We ran r2SCAN+rVV10 on the YInO3 (11-20)/HfS2 (0001) interface and found that its work of separation (WoS) is 0.36 J/m², its shortest interatomic distance across the interface is 2.72 Å and its interface dipole potential is 0.39 eV.
When P4/mmm BaNb7O9(001) on Fm-3m Ni(111) is calculated with r2SCAN+rVV10, the work of separation (WoS) is 1.60 J/m², the shortest interatomic distance across the interface is 2.42 Å and the contact potential difference is -2.00 eV.
We ran r2SCAN+rVV10 on the Zr5Si3 (0001)/rhombohedral Al2O3 (0001) interface and found that its shortest interatomic distance across the interface is 2.27 Å and its interface dipole potential is -0.04 eV.
We ran r2SCAN+rVV10 on the SrSn2As2 (0001)/Cu2WS4 (001) interface (remark: this method failed a lab check: work of separation) and found that its work of separation (WoS) is 0.31 J/m².
When the Zr3Te (100)/TlInSe2 (211) interface is calculated with r2SCAN+rVV10 with HSE06 band edges (remark: this method failed a lab check: a barrier's change between two metals on one substrate), the p-type Schottky barrier height is 0.74 eV.
We ran r²SCAN on largely disordered Ba3Nb on amorphous HfSiO4 with 2 O/nm² between them (remark: a learned potential made the glass) and found that its vacuum WF of the gate electrode with the dielectric removed is 2.411 eV and its unrelaxed work of separation is 2.569 J/m².
When Fm-3m Rh(111) on P-3m1 CaZn2P2(0001) is calculated with r2SCAN+rVV10, the shortest interatomic distance across the interface is 2.43 Å and the interface dipole potential is 1.30 eV.
When TiAl on AlP(001) is calculated with r2SCAN with HSE06 band edges (remark: this method failed a lab check: a barrier's change between two contacts on one III–V crystal; this method failed a lab check: a barrier's change between two nitrides or other such compounds on Si or Ge), the n-type Schottky barrier height is 0.61 eV and the p-type Schottky barrier height is 1.65 eV.
When Be(0001) on MgB-ended MgB2(10−14) (aluminium diboride structure) is calculated with r2SCAN+rVV10, the interfacial cleavage energy is 2.40 J/m², the adhesion work (no more than twice the surface energy of the metal) is 2.40 J/m², the wetting angle θ is 78 ° and the metal–substrate distance is 1.55 Å.
When a-Ta0.9La0.1O1.75N0.44 on top of 4H-SiC is calculated with dielectric-dependent PBE0 (remark: a learned potential made the glass), the calculated electronic band gap of the insulating layer is 4.388 eV.
We ran r2SCAN+rVV10 with HSE06 band edges on the TaC (100)/Si2CN4 (100) interface (remark: this method failed a lab check: a barrier's change between two metals on one substrate) and found that its n-type Schottky barrier height is 2.76 eV and its p-type Schottky barrier height is 3.01 eV.
We ran r²SCAN on a-Sm0.9Al0.1O1.09N0.27 on top of GaAs (remark: a learned potential made the glass; this method failed its lab check) and found that its volumetric mass density of the gate dielectric is 6.760 g/cm^3 and its electronic contribution to the insulator's dielectric constant is 4.451.
When Sb3Ru deposited on a-HfO2 is calculated with r²SCAN (remark: a learned potential made the glass), the vacuum WF of the gate electrode with the dielectric removed is 4.522 eV and the unrelaxed work of separation is 0.188 J/m².
We ran r²SCAN on interfacial germanium impurity on silicon lattice sites, TiSi(101) on Si(001) (1.69×10¹⁴ cm⁻²) (remark: an idealized interface; this method failed its lab check) and found that its site energy when replacing silicon in the interior of TiSi, with the main interface site taken as zero is 0.38 eV.
We ran r2SCAN+rVV10 with HSE06 band edges on monolayer BiOCl on Ti2CCl2 (remark: this method failed a lab check: a barrier's change between two contacts, against spectra) and found that its p-type Schottky barrier height is 3.516 eV.
We ran r2SCAN+rVV10 with HSE06 band edges on the Bi (01-12)/YN (100) interface (remark: this method failed a lab check: a barrier's change between two metals on one substrate) and found that its n-type Schottky barrier height is 0.30 eV and its p-type Schottky barrier height is 0.76 eV.